First-principles data

formula & symmetry & case & functional & remark & result \\
\hline
the intermediate in the aqueous oxidation of the Si-H bond of SiH-H on an edge of a ten-atom cage cut from silicon and capped with H, as on a (100) face (a cluster model of silicon) by HO2⁻ & - & 3 further explicit waters, etchant at 1 mol/L, multistep oxidation; at this point: adduct & B3LYP-D4/C-PCM & - & Si-H distance (bond to the leaving group) 1.494 Å; Si-O distance (new bond) 1.859 Å; angle between the new bond and the bond to the leaving group 92 degrees \\
low-density non-crystalline InGaZnO$_4$ (mass density 5.24 g/cm³) & - & O atom (neighbours Ga at 1.91 Å (which has 4 O), Zn at 2.04 Å (4 O), In at 2.19 Å (6 O), In at 2.34 Å (4 O); 2.81 Å from the defect) at an O vacancy (charge +1; the missing O was bonded to 1 In, 1 Ga and 2 Zn; nearest metals In at 1.9 Å, Zn at 2.3 Å, Zn at 2.4 Å, Ga at 2.7 Å and Zn at 3.6 Å) & HSE06 on r2SCAN geometries & not checked against measurements; a learned potential made the glass; this form is never the stable one in HSE06 & isotropic ¹⁷O hyperfine coupling -109 MHz; principal ¹⁷O hyperfine value (smallest in size) -100 MHz; principal ¹⁷O hyperfine value (middle in size) -100 MHz; principal ¹⁷O hyperfine value (largest in size) -127 MHz \\
gaseous IrF4 & - & name: iridium tetrafluoride & ωB97X-D3(BJ) & - & Ir-F distance (center to ligand) 1.836 Å; smallest F-Ir-F angle 90 degrees; largest F-Ir-F angle 180 degrees \\
reaction Ir(MeCp)(cod)* → Ir(cod)* + (MeCp)* on Ir(211) & - & cod: 1,5-cyclooctadiene & r2SCAN+rVV10//rev-vdW-DF2 & the same calculation in rev-vdW-DF2 missed its lab check & activation barrier from the adsorbed reactant 0.26 eV; energy of the transition state relative to the gas-phase reactant -4.81 eV \\
thermal ALD of molybdenum on Mo(111) with MoCl$_5$ as the precursor, followed by O$_2$ and then H$_2$ & - & doses: 10 Pa for 2 s then 100 Pa for 10 s then 100 Pa for 10 s, with 5 s purges & a mean-field microkinetic model on RPBE//rev-vdW-DF2 (worse than guessing on published processes) & this model missed its lab check; saturation is unsure, as dense layers rebuild the surface; etching, with solid Mo4O11 favoured; that may be false, as this functional puts deposition too far uphill & net Mo growth per cycle (400 °C) -4.5 atoms/nm² \\
gas-phase reaction SnCl(OH)3 → SnCl(OH)2 + OH & - & - & a collision-limit estimate on PBE0-D3(BJ) & not checked against measurements & log10 of an upper bound on the high-pressure rate constant in s⁻¹ (200 °C) -20.7; log10 of an upper bound on the high-pressure rate constant in s⁻¹ (300 °C) -14.1; log10 of an upper bound on the high-pressure rate constant in s⁻¹ (400 °C) -9.4 \\
β-phase Si$_3$N$_4$(0001) covered by 6.0 OH and 6.0 NH per nm² & - & reaction N-H* + Hf(NMe2)4 → N-Hf(NMe2)3* + HNMe2 (Hf(NMe2)4 = tetrakis(dimethylamido)hafnium), supercell area 1.50 nm², p$_{gas}$ = 10 Pa & transition-state theory on ωB97M-V//r2SCAN+rVV10 & r2SCAN+rVV10 missed its lab check on sticking probabilities; an upper limit; from a constrained structure, not a true saddle; other bonds change too; the final products' energy is unknown; the product isn't quite the equation's; the slab has a lower form; with estimated vibrations & log10 of the net rate per site in s⁻¹, ignoring competing reactions (150 °C) 1.1; log10 of the net rate per site in s⁻¹, ignoring competing reactions (250 °C) 0.3; log10 of the net rate per site in s⁻¹, ignoring competing reactions (350 °C) -0.2; log10 of the net rate per site in s⁻¹, ignoring competing reactions (450 °C) -0.5 \\
amorphous SiO$_2$ with 4.1 OH/nm² & - & reaction O-H* + SiMe3(NEt2) → O-SiMe2(NEt2)* + CH4 (first ligand exchange), lateral cell area of 1.45 nm² & ωB97M-V//r2SCAN+rVV10 with a CCSD(T) cluster correction & r2SCAN+rVV10 missed its lab check on barriers; one patch of a glass that a learned potential made & activation barrier (from the adsorbed state) 1.75 eV; transition-state energy (relative to the separated reactants) 0.69 eV; reverse barrier (from the adsorbed products) 2.72 eV; overall barrier (largest rise from any state to a later one, desorption included) 1.75 eV \\
heterobilayer with PtS$_2$ on top of polar CuInP$_2$S$_6$ & - & PtS$_2$(√3×√3)/polar layer(1×1), interlayer twist 30°, polar layer strained to commensurability, its Cu side at the interface, its dipole toward the interface & r2SCAN+rVV10 & not checked against measurements & interlayer binding energy 19.14 meV/Å²; interlayer spacing between the facing atomic planes 3.010 Å; electrostatic potential step (vacuum above minus below) 0.421 V; electron transfer from the polar layer to PtS2 5.52 ×10¹² cm⁻² \\
zinc-blende GaAs & F$\bar{4}$3m & V$_\text{As}$, M$_{tot}$ = 0 μ_B at q = +3, M$_{tot}$ = 1 μ_B at q = +2 & HSE06 & one charge is never the lowest (negative U); such energies were too low in their lab check & vertical emission energy if radiative (electron capture at charge +3) 0.78 eV; vertical photoionization energy (hole release from charge +3) 0.57 eV \\
wurtzite GaN & - & Sr$_\text{Ga}$, M$_{tot}$ = 2 μ_B at q = +1, M$_{tot}$ = 1 μ_B at q = 0 & HISS & such barriers missed their lab check, and real ones can be far lower & Marcus capture barrier (electron capture at charge +1) 2.47 eV; classical capture barrier from the configuration-coordinate curves (hole capture at charge 0) 0.00 eV; Marcus capture barrier (hole capture at charge 0) 0.00 eV \\
reaction Sc(CH3NC(CH3)NCH2)* → Sc* + CH3NC(CH3)NCH2* on Al/Sc-terminated Al3Sc(111) precovered with 12.1 N per nm² & - & lateral cell area: 1.16 nm² & harmonic transition-state theory on rev-vdW-DF2 & this method missed its lab check on clean surfaces' barriers; the surface itself rearranges; the layer rearranges into a lower form than its reference; the layer has a lower arrangement that the search missed; counts from the reactant's rearranged layer; the top may be too high, as its layer is in a higher form than the reactant's; may include a further rebuilding of the surface; only an estimate, as no saddle converged & log10 of the forward rate constant in s⁻¹ (200 °C) -4.7; log10 of the forward rate constant in s⁻¹ (300 °C) -1.6; log10 of the forward rate constant in s⁻¹ (400 °C) 0.6 \\
reaction Al(C2H5)3* → Al(C2H5)2* + C2H5* on Al/Ni-terminated NiAl(110) precovered with 3.2 C2H5 per nm² & - & lateral cell area: 0.94 nm² & r2SCAN+rVV10//rev-vdW-DF2 & the same calculation in rev-vdW-DF2 missed its lab check on clean surfaces' barriers; the saddle has no imaginary mode on a rigid slab & activation barrier from the adsorbed reactant 0.23 eV; energy of the transition state relative to the gas-phase reactant -1.14 eV; energy of the transition state less that on the clean surface, both relative to the gas 0.04 eV \\
S grain-boundary diffusion in the Σ = 11 (113)[1$\bar{1}$0] symmetric tilt GB of FCC Cu & - & - & RPBE & the same calculation in r2SCAN missed its lab check & segregation energy from its most stable site in bulk Cu (negative if bound) -0.30 eV \\
amorphous oxide of In and Zn in the atomic ratio 1:3 & - & Zn atom (bonded to 4 O; 3.83 Å from the defect) at interstitial H (charge +1; as a hydroxyl; nearest metals Zn at 2.3 Å, Zn at 2.3 Å, Zn at 2.5 Å, Zn at 2.5 Å and In at 2.6 Å) & r2SCAN & such values missed their lab check; a learned potential made the glass & quadrupole coupling C_Q of ⁶⁷Zn 17.7 MHz; field-gradient asymmetry η 0.76 \\
gas-phase reaction SiMe3(NHiPr) → SiMe3 + NHiPr & - & - & a collision-limit estimate on CCSD(T)//PBE0-D3(BJ) & not checked against measurements & log10 of an upper bound on the high-pressure rate constant in s⁻¹ (200 °C) -27.8; log10 of an upper bound on the high-pressure rate constant in s⁻¹ (300 °C) -19.5; log10 of an upper bound on the high-pressure rate constant in s⁻¹ (400 °C) -13.6 \\
the gas-phase ion-pair formation e⁻ + RhH(CO) → Rh(CO)⁺ + H⁻ + e⁻ & - & - & ωB97M-V//ωB97X-D3(BJ) & not checked against measurements; unsure, as CCSD(T) disagrees & thermochemical threshold energy at 0 K 9.56 eV \\
Cu(hfac)(vtms) adsorbed on Al-terminated θ-CuAl2(001) & - & hfac: hexafluoroacetylacetonate, vtms: vinyltrimethylsilane, SiC5H12 & detailed balance with unit sticking on r2SCAN+rVV10//rev-vdW-DF2 & the same calculation in rev-vdW-DF2 missed its lab check on binding energies & log10 of the desorption rate constant in s⁻¹ (200 °C) -18.1; log10 of the desorption rate constant in s⁻¹ (300 °C) -11.5; log10 of the desorption rate constant in s⁻¹ (400 °C) -7.0 \\
gas-phase dissociative ionization e⁻ + GaMe2(OEt) → GaMe2 + OEt⁺ (rearranged) + 2 e⁻ & - & - & ωB97M-V//ωB97X-D3(BJ) & not checked against measurements & thermochemical threshold energy at 0 K 10.28 eV \\
amorphous Al$_2$O$_3$ with 7.2 OH groups/nm² & - & N atom (bonded to 2 C and Si, and to Al of the surface) of intact adsorbed SiMe2(NMe2)2, surface coverage 0.90 nm⁻² & HSE06 ΔSCF on r2SCAN+rVV10 geometries & not checked against measurements; one small patch, and a learned potential made the glass; the surface is metastable, as it has a lower form & core-level N 1s binding-energy shift (relative to N bonded to 2 C and Si in gaseous SiMe2(NMe2)2) 1.50 eV \\
wurtzite Al$_{0.75}$Sc$_{0.25}$N(0001) capacitor with Zr-terminated ZrB$_2$(0001) electrodes under short-circuit boundary conditions & - & 8 cation layers thick, ordered alloy with zigzag minority-cation chains, AlB$_2$-type ZrB$_2$ strained to match the film, abrupt interfaces, single domain & r2SCAN+rVV10 & not checked against measurements; carriers spilled into the film in r2SCAN+rVV10, so barriers and fields reflect a pinned band edge, not the interface & out-of-plane electric field in the film (negative if it opposes the polarization) 11.3 MV/cm \\
CH$_2$C* → CH$_2$* + C* on Si-terminated NbSi$_2$(10$\bar{1}$2) & - & - & harmonic transition-state theory on rev-vdW-DF2 & this method missed its lab check on barriers & log10 of the forward rate constant in s⁻¹ (200 °C) 0.7; log10 of the forward rate constant in s⁻¹ (300 °C) 2.8; log10 of the forward rate constant in s⁻¹ (400 °C) 4.3; log10 of the backward rate constant in s⁻¹ (300 °C, per site at unit coverages) 5.8 \\
antipolar orthorhombic (Pbca) ZrO2 with Ce on 6.25% of the cation sites, with the dopants filling adjacent cation planes in turn, normal to the polar phase's c axis & - & unstrained Zr$_{30}$Ce$_2$O$_{64}$ supercell & HSE06 on r2SCAN+rVV10 geometries & not checked against measurements & highest filled level relative to the polar Pca21 phase's (aligned at the anions) -0.12 eV; lowest empty level relative to the polar Pca21 phase's (aligned at the anions) -0.02 eV \\
Si–O bond cleavage in Si(OH)$_3$-OSiH$_3$ (SiO$_2$ cluster model) by HF with H$_3$PO$_4$ in aqueous solution & - & 3 additional explicit water molecules, 1 M preassociated etchant, associative pathway & ωB97M-V/SMD//B3LYP-D4 & this method missed its lab check & Gibbs energy barrier at 25 °C (largest rise from the reactants or any minimum reached first) 52.0 kJ/mol; log10 of the Eyring rate per bond in s⁻¹ (25 °C, 1 mol/L of preassociated etchant) 3.7 \\